Relaxed structures from a DFT study of an N vacancy near the interface of Si3N4 on Si(001)

They can include metastable forms and reference structures, such as a clean host or a free molecule. Learned potentials proposed many of the starting structures, and made any amorphous part.

A periodic cell (H18N71Si163, net moment 1 μB), relaxed in HSE06:
252
Lattice="11.5491 0 0 0 11.5491 0 0.5542 0.4135 28.1478" pbc="T T T"
N 6.864 3.571 0.017
N 11.419 5.006 0.082
Si 6.538 8.931 0.077
H 0.077 5.99 0.197
N 6.493 10.62 0.217
N 4.049 3.955 0.454
N 4.131 0.246 0.567
Si 9.722 0.449 0.799
Si 9.696 8.514 0.915
Si 9.933 4.562 0.971
Si 2.493 3.469 1.123
Si 5.644 3.819 1.208
Si 2.519 11.53 1.205
Si 2.805 7.725 1.352
Si 5.578 11.425 1.462
Si 5.192 7.827 1.582
Si 9.945 2.376 2.211
Si 2.124 5.659 2.348
Si 9.779 6.413 2.347
Si 5.888 5.81 2.525
Si 9.633 10.208 2.481
Si 5.972 1.937 2.583
Si 2.154 9.653 2.574
Si 2.25 1.814 2.686
Si 5.684 9.679 2.965
Si 8.022 2.171 3.729
Si 0.181 6.063 3.698
Si 0.188 2.157 3.781
Si 7.889 6.063 3.766
Si 0.095 9.887 3.773
Si 3.961 5.771 3.896
Si 7.816 9.859 3.949
Si 4.123 1.942 4.056
Si 3.808 9.737 4.245
Si 0.176 4.117 5.111
Si 7.93 4.093 5.119
Si 0.17 7.929 5.149
Si 0.163 0.233 5.194
Si 7.892 0.278 5.227
Si 7.854 7.896 5.242
Si 4.037 3.933 5.315
Si 3.938 7.698 5.332
Si 3.998 0.134 5.5
Si 9.827 4.067 6.523
Si 9.81 0.19 6.603
Si 2.055 4.042 6.576
Si 6.019 4.042 6.566
Si 2.017 7.846 6.634
Si 5.929 7.847 6.604
Si 9.81 7.867 6.559
Si 2.009 0.215 6.698
Si 6.012 0.195 6.687
Si 9.816 2.159 7.923
Si 9.816 5.956 7.946
Si 2.04 2.163 7.999
Si 5.984 2.156 7.985
Si 2.056 5.936 7.987
Si 5.969 5.942 7.973
Si 2.071 9.777 7.985
Si 5.976 9.766 7.981
Si 9.812 9.779 7.956
Si 4.017 2.163 9.301
Si 7.916 2.159 9.325
Si 4.017 5.964 9.316
Si 7.894 5.956 9.325
Si 4.025 9.785 9.317
Si 7.893 9.752 9.347
Si 11.688 2.16 9.36
Si 11.711 5.939 9.358
Si 11.72 9.757 9.363
Si 4.028 0.198 10.607
Si 7.905 0.196 10.616
Si 11.722 0.187 10.639
Si 4.017 4.065 10.705
Si 7.89 4.071 10.727
Si 7.892 7.832 10.748
Si 4.03 7.866 10.724
Si 11.721 4.065 10.76
Si 11.735 7.831 10.76
Si 5.964 0.231 11.935
Si 2.113 0.221 11.967
Si 9.81 11.687 11.988
Si 2.121 4.073 12.111
Si 5.937 4.077 12.074
Si 9.803 4.076 12.109
Si 2.124 7.849 12.139
Si 5.95 7.848 12.117
Si 9.811 7.804 12.131
Si 9.814 2.07 13.298
Si 2.083 9.883 13.345
Si 6.027 9.89 13.303
Si 2.142 2.103 13.387
Si 5.911 2.112 13.353
Si 9.818 9.781 13.384
Si 2.163 5.931 13.597
Si 5.909 5.927 13.564
Si 9.819 5.927 13.603
Si 7.883 1.992 14.59
Si 11.721 2.03 14.646
Si 4.077 10.019 14.557
Si 7.906 9.788 14.737
Si 4.036 2.193 14.809
Si 11.727 9.83 14.75
Si 7.832 5.861 14.934
Si 11.791 5.917 14.977
Si 4.051 5.947 15.105
Si 4.131 8.237 15.982
Si 4.065 0.253 16.111
Si 7.873 3.747 16.087
Si 11.743 3.807 16.142
Si 7.965 11.739 16.069
Si 11.638 11.76 16.12
Si 7.796 7.887 16.157
Si 0.344 7.974 16.201
Si 4.039 3.853 16.551
H 9.725 9.803 17.146
Si 9.817 8.3 17.235
Si 9.792 3.186 17.309
Si 2.354 8.693 17.405
Si 6.058 11.696 17.407
Si 2.059 11.779 17.375
Si 5.916 8.536 17.473
Si 9.775 0.737 17.568
Si 6.182 3.224 17.665
Si 1.91 3.362 17.729
N 6.067 10.129 18.191
N 2.029 10.249 18.268
N 1.905 1.698 18.419
N 6.274 1.56 18.47
N 2.764 7.433 18.545
N 5.644 7.359 18.722
N 9.742 4.078 18.849
H 6.359 6.641 18.779
H 11.602 7.226 18.867
H 6.841 10.058 18.872
N 6.633 4.339 18.971
N 1.334 4.424 19.041
N 4.003 5.103 19.447
Si 4.172 6.834 19.402
Si 1.355 7.372 19.545
Si 9.82 8.604 19.521
Si 8.203 4.079 19.709
Si 11.268 4.15 19.724
N 11.008 9.912 19.671
Si 0.94 1.289 19.825
Si 1.147 10.197 19.814
Si 9.71 11.082 19.777
N 8.545 9.772 19.865
Si 6.423 1.683 20.226
Si 5.351 4.288 20.208
Si 2.461 4.938 20.285
N 11.704 2.628 20.488
N 1.64 8.774 20.532
N 7.805 2.64 20.645
N 5.113 2.689 20.73
N 1.724 6.372 20.828
N 9.292 7.613 20.874
H 3.985 10.258 20.863
N 1.565 11.558 20.857
N 8.398 5.023 21.143
H 5.925 8.52 21.146
N 4.143 7.186 21.177
H 9.53 1.279 21.317
N 10.975 4.941 21.251
N 9.507 11.812 21.31
Si 8.236 9.014 21.395
N 6.019 0.53 21.505
Si 2.571 7.767 21.527
H 6.539 5.757 21.613
N 5.769 5.106 21.669
Si 9.64 6.095 21.684
N 6.538 9.113 21.704
N 3.083 4.391 21.811
N 3.99 10.392 21.873
Si 11.218 3.343 21.974
Si 8.279 3.576 22.043
Si 4.932 1.764 22.182
Si 4.282 5.725 22.208
Si 5.707 10.524 22.272
Si 2.685 11.483 22.256
N 3.216 1.575 22.375
N 9.748 2.76 22.449
H 11.592 8.746 22.427
H 11.537 11.629 22.602
Si 2.543 3.106 22.828
N 8.993 9.562 22.895
N 11.28 7.983 23.017
Si 9.43 11.286 22.969
N 0.846 3.015 23.132
N 2.389 8.104 23.117
N 9.295 6.454 23.407
N 11.075 11.605 23.511
Si 9.766 8.194 23.739
N 5.509 1.984 23.832
N 7.993 3.805 23.763
N 2.134 10.864 23.825
N 8.324 0.856 23.867
N 4.235 5.971 23.911
Si 1.071 7.455 23.92
Si 9.1 2.403 23.978
N 6.063 10.76 23.981
N 1.377 5.82 24.096
H 4.379 7.917 24.29
Si 2.636 9.268 24.324
Si 6.665 0.783 24.425
N 3.119 3.538 24.358
H 0.62 5.289 24.512
Si 8.418 5.352 24.482
Si 2.849 5.219 24.734
N 4.251 8.823 24.728
Si 0.795 11.594 24.711
Si 12.016 2.767 24.785
N 7.065 6.325 24.871
Si 5.519 5.658 25.008
N 10.323 2.514 25.082
Si 4.515 2.791 25.051
N 1.305 8.507 25.293
Si 5.523 9.765 25.302
N 9.946 8.702 25.441
N 1.347 1.52 25.471
N 5.262 4.152 25.769
N 11.985 4.1 25.861
N 9.157 4.904 26.011
N 11.751 10.845 26.082
N 6.627 0.882 26.172
Si 10.352 3.738 26.247
Si 11.544 9.162 26.173
N 3.974 1.741 26.302
N 6.938 8.901 26.275
Si 8.71 9.56 26.349
Si 6.799 7.116 26.418
N 2.84 5.351 26.473
N 4.704 10.582 26.523
N 5.229 6.526 26.557
Si 2.341 1.729 26.895
Si 5.054 0.614 26.997
H 3.949 10.072 26.955
Si 1.444 4.576 27.136
Si 4.468 5.073 27.054
Si 7.993 11.786 27.096
H 10.309 3.255 27.631
Si 8.597 5.117 27.669
N 7.828 6.63 27.661
N 9.079 1.224 27.829
Si 11.975 11.131 27.777
N 2.088 3.185 27.907
H 8.469 7.375 27.941
N 11.549 9.324 27.944
N 2.034 11.891 27.938
N 8.819 9.031 28.039
H 7.717 3.013 28.056
H 2.983 8.317 28.069

A periodic cell (H36N143Si326, net moment 1 μB), relaxed in HSE06:
505
Lattice="11.5491 11.5491 0 -11.5491 11.5491 0 0.5542 0.4135 28.1478" pbc="T T T"
Si -4.995 8.941 0.031
N -4.683 15.125 0.012
N 6.869 15.064 0.043
N -0.137 4.996 0.089
Si 6.536 8.921 0.074
N -5.004 10.628 0.121
N -0.129 16.557 0.11
H 0.076 5.977 0.219
N 6.49 10.609 0.217
H 0.094 17.536 0.24
N -7.506 15.507 0.454
N 4.05 15.483 0.47
N -7.403 11.773 0.562
N 4.134 11.779 0.58
Si -1.843 12.005 0.802
Si 9.721 11.985 0.801
Si -1.856 20.055 0.915
Si -1.614 4.538 0.983
Si -1.835 8.471 0.964
Si -1.627 16.114 0.971
Si 2.487 3.464 1.122
Si 2.495 15.008 1.149
Si -9.02 11.517 1.201
Si 2.531 11.52 1.242
Si 5.645 15.343 1.223
Si -5.904 15.365 1.201
Si 2.816 19.265 1.345
Si 2.807 7.718 1.361
Si -5.917 11.41 1.404
Si 5.584 11.41 1.469
Si -6.339 7.829 1.555
Si 5.195 7.819 1.586
Si -1.599 2.358 2.217
Si -1.591 13.922 2.215
Si 2.123 5.651 2.35
Si -1.772 6.382 2.369
Si 2.127 17.203 2.351
Si -1.775 17.959 2.352
Si -5.659 5.804 2.513
Si -1.921 10.204 2.486
Si 9.633 10.198 2.482
Si -5.661 17.35 2.525
Si -9.393 9.641 2.566
Si 2.156 9.638 2.594
Si -5.561 13.469 2.558
Si 5.974 13.467 2.601
Si -9.29 13.351 2.679
Si 2.261 13.355 2.713
Si -5.838 9.679 2.929
Si 5.687 9.666 2.972
Si 0.184 6.05 3.705
Si -3.522 13.711 3.72
Si 8.026 13.707 3.734
Si 0.179 17.606 3.695
Si 0.198 2.143 3.779
Si -3.669 6.048 3.772
Si 0.092 9.882 3.776
Si 0.193 13.703 3.79
Si -3.663 17.605 3.768
Si 0.098 21.427 3.768
Si 3.963 5.762 3.895
Si 3.968 17.317 3.89
Si -3.729 9.849 3.954
Si 7.818 9.849 3.953
Si -7.411 13.476 4.038
Si 4.131 13.48 4.076
Si -7.717 9.737 4.214
Si 3.815 9.723 4.256
Si -3.622 4.079 5.123
Si 0.179 4.102 5.111
Si 0.166 7.922 5.148
Si -3.621 15.63 5.114
Si 0.176 15.663 5.113
Si 0.169 19.472 5.144
Si 0.165 0.222 5.191
Si -3.697 7.886 5.242
Si 7.853 7.887 5.244
Si -3.659 11.821 5.225
Si 0.161 11.776 5.198
Si 7.893 11.814 5.232
Si 3.94 7.684 5.335
Si -7.507 15.466 5.303
Si 4.041 15.479 5.314
Si 3.948 19.25 5.314
Si -7.546 11.673 5.486
Si 4 11.669 5.511
Si -1.722 4.054 6.52
Si -1.725 15.608 6.52
Si 2.061 4.028 6.568
Si -5.622 7.839 6.599
Si 2.015 7.839 6.628
Si 5.929 7.836 6.605
Si -1.742 7.856 6.558
Si -1.744 11.729 6.602
Si 9.811 11.728 6.602
Si -5.531 15.58 6.559
Si 2.056 15.585 6.571
Si 6.018 15.581 6.568
Si -1.739 19.409 6.555
Si 2.024 19.395 6.617
Si -5.541 11.736 6.683
Si 6.013 11.732 6.692
Si -9.536 11.753 6.686
Si 2.006 11.754 6.699
Si -1.738 2.148 7.922
Si -1.735 5.943 7.941
Si -1.738 13.699 7.918
Si -1.739 17.499 7.941
Si 2.038 2.151 7.991
Si -5.583 5.934 7.965
Si 2.053 5.926 7.974
Si 5.967 5.929 7.966
Si -9.48 9.77 7.976
Si -5.579 9.757 7.975
Si -1.744 9.768 7.953
Si 2.067 9.766 7.982
Si 5.974 9.754 7.982
Si 9.81 9.769 7.954
Si -5.573 13.696 7.98
Si 2.038 13.706 7.994
Si 5.98 13.695 7.986
Si 2.056 17.483 7.971
Si -3.66 5.943 9.315
Si 0.161 5.925 9.348
Si 4.011 5.957 9.3
Si -3.665 9.738 9.341
Si 7.89 9.743 9.345
Si -7.53 9.776 9.309
Si 4.021 9.774 9.312
Si -7.54 13.705 9.297
Si -3.641 13.699 9.316
Si 4.012 13.702 9.298
Si 7.911 13.699 9.324
Si -3.661 17.5 9.32
Si 0.16 17.486 9.343
Si 4.012 17.504 9.299
Si 0.136 2.148 9.354
Si 0.166 9.744 9.356
Si 0.135 13.7 9.352
Si 0.17 21.297 9.356
Si -7.531 11.737 10.599
Si -3.657 11.733 10.603
Si 0.168 11.725 10.629
Si 4.023 11.734 10.601
Si 7.898 11.735 10.614
Si 11.717 11.726 10.634
Si -3.666 4.064 10.724
Si 3.996 4.066 10.692
Si -3.671 7.814 10.738
Si 7.882 7.827 10.747
Si 4.028 7.853 10.714
Si -3.668 15.613 10.716
Si 0.169 15.611 10.743
Si 4.015 15.61 10.691
Si 4.014 19.399 10.707
Si 0.164 4.054 10.754
Si 0.181 7.816 10.75
Si 0.178 19.372 10.753
Si -5.596 11.77 11.923
Si 5.956 11.772 11.931
Si -1.75 11.672 11.967
Si 9.805 11.678 11.982
Si -9.443 11.76 11.963
Si 2.107 11.754 11.956
Si -5.632 15.632 12.046
Si -1.752 4.066 12.104
Si 2.106 4.068 12.111
Si -5.623 7.819 12.095
Si -1.749 7.781 12.111
Si 2.124 7.831 12.124
Si 5.938 7.849 12.116
Si -1.751 15.621 12.09
Si 2.119 15.624 12.09
Si 5.929 15.619 12.067
Si -1.746 19.347 12.122
Si 2.116 19.388 12.131
Si -5.554 9.858 13.266
Si 2.084 9.858 13.33
Si 6.006 9.892 13.309
Si -1.739 13.609 13.266
Si 9.807 13.61 13.292
Si -5.666 13.672 13.318
Si 5.906 13.656 13.344
Si 2.072 21.42 13.34
Si 2.133 2.094 13.381
Si -1.748 9.757 13.354
Si 9.809 9.772 13.38
Si 2.152 13.652 13.352
Si -1.742 5.916 13.599
Si 2.143 5.929 13.601
Si 5.9 5.92 13.553
Si -1.741 17.468 13.59
Si 2.155 17.472 13.591
Si 5.887 17.46 13.569
Si -7.484 10 14.549
Si -3.691 13.57 14.528
Si 0.164 2.021 14.639
Si 4.056 10.029 14.573
Si 7.876 13.535 14.582
Si 0.184 13.573 14.591
Si -3.678 9.732 14.679
Si 0.166 9.78 14.708
Si 7.895 9.786 14.731
Si 0.168 21.366 14.748
Si -7.522 13.731 14.8
Si 4.029 13.744 14.793
Si -3.731 5.843 14.926
Si -3.726 17.403 14.923
Si 0.219 5.923 14.993
Si 0.229 17.456 14.962
Si 4.043 5.936 15.089
Si 4.027 17.476 15.121
Si -3.687 11.718 15.917
Si -7.432 8.227 15.985
Si 4.123 8.22 15.963
Si 0.106 11.725 16.014
Si 0.184 3.8 16.133
Si 7.787 7.882 16.146
Si 7.945 11.737 16.064
Si -7.506 11.786 16.102
Si 4.031 11.835 16.126
Si 11.623 11.752 16.114
Si -3.672 15.29 16.077
Si 0.18 15.336 16.098
Si 7.856 15.285 16.083
Si -3.771 7.863 16.153
Si 0.29 7.982 16.238
Si 0.335 19.508 16.199
Si -7.517 15.393 16.542
Si 3.998 15.357 16.577
H -1.93 9.803 17.126
H 9.721 9.8 17.128
Si -1.743 19.846 17.227
Si -1.768 3.183 17.301
Si -1.799 8.313 17.306
Si -1.852 12.223 17.274
Si -1.742 14.694 17.28
Si 2.355 8.677 17.383
Si -5.505 11.688 17.378
Si 6.038 11.702 17.407
Si -9.51 11.766 17.371
Si 2.006 11.789 17.39
Si 2.345 20.233 17.407
Si -5.639 8.521 17.469
Si 5.904 8.535 17.456
Si 9.761 12.287 17.559
Si -5.369 14.76 17.638
Si 1.903 3.349 17.716
Si 6.166 14.769 17.667
Si 1.817 14.86 17.737
N -5.452 10.124 18.174
N 6.053 10.128 18.174
N 2.121 10.245 18.244
N -9.533 10.239 18.268
N -5.271 13.093 18.442
N -9.659 13.236 18.413
N 2.759 7.419 18.532
N 6.272 13.108 18.478
N 1.636 13.189 18.47
N 2.774 18.986 18.55
N -5.9 7.369 18.744
N 5.639 7.361 18.709
N -1.81 4.082 18.841
H -5.188 6.646 18.793
H 6.38 6.675 18.804
H 0.039 7.185 18.879
H -4.711 10.086 18.882
H 6.828 10.059 18.854
N -1.735 15.524 18.873
N -4.89 15.866 18.944
N 1.334 16.069 18.949
H 0.053 18.776 18.863
N 1.338 4.417 19.027
N 6.627 15.893 18.964
N 4.016 5.094 19.426
Si 4.173 6.826 19.387
N -0.397 9.876 19.419
Si -1.603 11.135 19.385
N 4.009 16.647 19.449
Si 4.173 18.381 19.417
Si 1.353 7.343 19.534
Si 1.359 18.902 19.539
Si -1.75 20.166 19.512
Si -1.699 8.695 19.617
Si -3.349 4.096 19.7
Si -0.28 4.156 19.714
Si -3.314 15.585 19.671
N -0.551 21.46 19.672
Si 0.928 1.285 19.825
Si 1.261 10.154 19.774
Si 9.709 11.095 19.771
Si -0.215 15.775 19.765
Si 1.141 21.729 19.818
N 8.533 9.795 19.855
Si 0.796 12.907 20.034
N -2.768 10.052 20.123
N -0.861 12.403 20.199
Si -5.123 13.227 20.202
Si 6.416 13.24 20.235
Si -6.174 15.843 20.179
Si 5.352 15.838 20.212
Si 2.476 4.916 20.268
Si 2.46 16.457 20.272
H -1.484 13.178 20.394
N 0.153 2.636 20.484
N 1.646 8.739 20.535
N 1.632 20.304 20.537
N -3.704 14.133 20.603
N 7.791 14.218 20.65
N -6.425 14.247 20.695
N 5.101 14.241 20.735
N 0.517 14.455 20.659
N 1.737 6.345 20.816
N 1.609 11.536 20.794
N 1.729 17.898 20.819
H -7.55 10.228 20.88
H 3.993 10.265 20.864
N -9.988 11.547 20.852
N -2.299 19.176 20.857
N -2.205 7.74 20.993
H -5.39 8.668 21.032
N -3.149 5.064 21.125
H 5.91 8.524 21.147
N -3.152 16.545 21.093
N -0.575 4.959 21.236
N 4.154 7.17 21.164
N 4.141 18.725 21.19
N 9.506 11.829 21.303
H 9.525 12.845 21.311
N -0.596 16.581 21.279
Si 8.219 9.032 21.384
Si 2.582 7.733 21.52
N -5.538 12.107 21.5
N 6.007 12.085 21.507
Si 2.564 19.292 21.53
H -5.035 5.791 21.602
Si -3.168 9.2 21.6
N -5.77 16.649 21.649
H -4.998 17.299 21.608
Si -1.903 6.12 21.696
N 6.525 9.122 21.697
N -4.897 9.221 21.729
N 5.775 16.654 21.676
Si -1.957 17.665 21.665
N 3.096 4.373 21.797
N 3.083 15.936 21.818
N -7.54 10.396 21.885
N 3.982 10.394 21.876
Si -0.338 3.359 21.965
Si -0.289 15.006 22.047
Si -3.222 15.092 21.989
Si 8.265 15.161 22.038
Si 4.291 5.706 22.196
Si -8.862 11.479 22.248
Si 2.656 11.475 22.227
Si -6.633 13.341 22.152
Si 4.907 13.311 22.185
Si 4.277 17.261 22.216
Si 5.697 10.53 22.274
Si -5.826 10.569 22.285
N -8.345 13.128 22.348
N -1.813 2.793 22.439
N 3.188 13.117 22.382
N -1.746 14.272 22.381
H 0.048 20.287 22.428
H 0.043 8.736 22.478
H 11.538 11.617 22.596
Si 2.53 3.103 22.818
H -0.531 11.592 22.813
Si 2.522 14.654 22.837
N 8.988 9.572 22.882
N -0.239 7.942 23.038
Si 9.427 11.292 22.96
N -0.271 19.534 23.027
N 0.834 3.015 23.122
N 2.41 8.086 23.105
N 2.388 19.638 23.122
N -2.564 9.527 23.233
N 0.839 14.592 23.224
N -2.231 6.388 23.433
N -2.295 18.029 23.382
N 11.073 11.6 23.504
N -3.512 15.363 23.698
Si -1.793 19.753 23.728
Si -1.722 8.067 23.832
N 2.088 10.841 23.796
N -9.413 10.861 23.82
N -0.657 11.532 23.821
N 5.489 13.521 23.837
N -6.088 13.58 23.811
N 7.966 15.342 23.76
N 4.229 5.949 23.899
Si 1.113 7.423 23.925
N 8.319 12.408 23.856
N -3.317 12.487 23.874
Si -2.424 13.954 23.914
N 4.228 17.504 23.923
Si 1.067 18.999 23.931
N -5.492 10.809 24.001
N 6.07 10.762 23.978
Si 9.09 13.953 23.961
N 1.381 5.785 24.073
N 1.364 17.362 24.129
H 4.415 7.931 24.237
Si -2.314 11.071 24.187
Si 2.655 9.255 24.308
H 4.39 19.458 24.293
Si 2.642 20.812 24.319
N 3.086 3.526 24.36
Si 6.661 12.334 24.423
Si -4.953 12.418 24.448
N 3.117 15.073 24.369
Si -3.142 5.312 24.503
H 0.616 5.269 24.491
Si -3.143 16.905 24.452
H 0.614 16.836 24.565
Si 2.844 5.203 24.732
N -7.281 8.823 24.718
N 4.278 8.826 24.693
Si 2.84 16.751 24.749
Si 0.79 23.136 24.707
Si 0.46 2.765 24.776
Si 0.805 11.546 24.773
Si 0.455 14.294 24.848
N -4.487 6.291 24.901
N -4.504 17.862 24.861
Si 5.503 5.652 25.007
Si 5.508 17.181 25.019
N -1.234 2.506 25.067
N -1.252 14.073 25.078
Si -7.069 14.346 25.055
Si 4.501 14.321 25.064
N 1.393 8.437 25.311
Si -6.002 9.761 25.287
Si 5.534 9.767 25.296
N 1.312 20.057 25.297
N -1.607 20.251 25.434
N 1.329 1.514 25.469
N 1.317 13.034 25.534
N -1.451 8.395 25.553
N -6.313 15.699 25.772
N 5.257 15.676 25.785
N 0.423 4.094 25.861
N -2.742 10.825 25.86
N 0.416 15.631 25.912
N -2.412 4.861 26.03
N -2.41 16.472 25.989
N 0.345 10.718 26.143
N 0.198 22.389 26.081
N 6.62 12.422 26.174
N -4.967 12.549 26.188
Si -1.233 15.296 26.244
Si -0.006 20.706 26.171
Si -1.203 3.71 26.251
N -4.568 8.826 26.289
N 6.939 8.898 26.267
Si 0.109 9.043 26.253
Si 8.71 9.556 26.346
N -7.606 13.277 26.294
N 3.959 13.274 26.322
Si 6.788 7.113 26.405
Si -2.732 9.215 26.356
N 2.826 5.348 26.472
Si -4.77 7.06 26.456
N -6.789 10.574 26.528
N 4.699 10.57 26.518
N 2.831 16.873 26.491
N 5.215 6.528 26.55
N 5.205 18.05 26.569
Si -9.23 13.271 26.895
Si 2.333 13.26 26.942
H -7.519 10.045 26.982
H 3.951 10.049 26.951
Si -3.548 11.928 27.036
Si 5.049 12.147 27.006
Si -6.505 12.179 26.994
Si 1.433 4.57 27.135
Si 4.454 5.078 27.057
Si 7.988 11.778 27.097
Si 4.457 16.591 27.068
Si 1.436 16.112 27.169
H -1.231 3.222 27.634
H -1.317 14.815 27.625
Si -2.954 5.062 27.69
N -3.747 6.565 27.7
Si -2.961 16.676 27.656
N -3.737 18.184 27.653
Si 0.443 11.08 27.821
N 9.073 12.762 27.837
Si 0.424 22.67 27.777
N 2.077 3.179 27.907
N -9.516 11.881 27.939
N -2.519 12.868 27.905
N 2.082 14.722 27.942
H -3.092 18.929 27.926
N -0.003 20.865 27.942
N 8.817 9.024 28.036
N 0.044 9.256 28.019
N 2.03 11.884 27.998
H -3.158 7.297 28.083
H 2.99 8.314 28.077
N -2.713 8.99 28.064
H 7.726 14.505 28.098
H -3.794 14.571 28.092
H 2.985 19.856 28.064
